Task: estimate the Boltzmann equation in PET-OMat, on a structure that the potential relaxed and DFT didn't result for MgAlCrO4 (Imma) (temperature: 600).
Answer: phonon ⟨Γ/ω⟩ at 600 K (MLIP, BTE) 1.61 %, relative coherence contribution to the lattice thermal conductivity at 600 K (BTE, machine-learned potential) 5.53 %, four-phonon scattering fraction for heat-carrying phonons at 600 K (BTE, MLIP) 5.9 % and Λ50 at 600 K (phonon BTE, MLIP) 43.2 nm